DFT results

## NiCrO4 [Cmcm]
r2SCAN results
formation energy: -1.65 eV/atom

## ClCu4NaO9P2 [P21/c]
r2SCAN+rVV10 results
largest atomic moment: 0.69 μB
magnetisation: 0.00 T
lead of parallel spins over the best other order: -9 meV per magnetic atom

## LaZn2 [Imma]
derived from r2SCAN and from the RPA on formation and cohesion (on PBEsol's orbitals) results
excess of the RPA's formation energy over the functional's: 0.05 eV per atom

## Re5RuB2 [Cm]
r2SCAN results
volume: 12.2 Å³/atom

## Pd3Pt3Sn2Si [P-62m]
r2SCAN results
volume: 16.3 Å³/atom

## BaCF2MnO3 [P63/m]
r2SCAN+rVV10 results
net magnetic moment: 0.00 μB/atom

## BH4K [Pm-3n]
r2SCAN results
net magnetic moment: 0.00 μB/atom

## As3Ge2Sn [C2/m]
optB86b-vdW results
formation energy: -0.02 eV/atom

## Li4PrSb3Zn [R3m], element: Li
r2SCAN+rVV10 results
remark: 4f levels left out
mean binding energy of Li in the voids: 0.32 eV per atom
mean voltage on filling with Li: 0.32 V
swelling on filling with Li: 0.7 %
energy above rivals once filled with Li: 78 meV per atom
size of the change of volume for each Li atom added: 1.3 Å³

## Eu2BrF3 [P-3m1]
r2SCAN+rVV10 results
formation energy: -3.70 eV/atom

## LiGaSe2 [P3121]
rev-vdW-DF2 results
density: 4.25 g/cm³
energy above competing phases: 69 meV/atom
measured: LiGaSe2 (Pna21): density 4.24 g/cm³ (single crystal, calculated from X-ray cell)

## Al3Ni5 [Im-3m]
r2SCAN results
density: 6.85 g/cm³
energy above competing phases: 39 meV/atom
cohesive energy: 4.78 eV/atom
states at Fermi level: 0.50 per eV per atom
measured: Al3Ni5 (Cmmm): density 6.7 g/cm³

## Bi4HgLa2 [I-4m2], non-spin-polarized
r2SCAN results
formation energy: -0.72 eV/atom

## Be2N3Tc [P63/mmc]
r2SCAN results
net magnetic moment: 0.00 μB/atom

## Ruddlesden–Popper O10Sr4V3
r2SCAN results
volume: 12.1 Å³/atom

## AsNOTh2 [P3m1]
r2SCANh results
volume: 19.9 Å³/atom

## Cs2NaS4Ta [P21/m]
r2SCAN results
formation energy: -1.50 eV/atom

## CuF8V [P21212]
r2SCAN+U results
volume: 11.7 Å³/atom

## Al2BaTe4 [P4/nbm]
HSEsol results
net magnetic moment: 0.00 μB/atom

## FeMn2O6Sb [R3]
r2SCAN+U results
volume: 11.4 Å³/atom

## Ba2HfS6Ti [Cm]
r2SCAN+rVV10 results
net magnetic moment: 0.00 μB/atom

## CrO4Sb [Cmmm]
r2SCAN+U results
formation energy: -1.99 eV/atom

## AsGd3Rb2S4 [R3m]
PBE results
net magnetic moment: 0.00 μB/atom

## B2CdO4 [P21/c]
r2SCAN results
formation energy: -2.22 eV/atom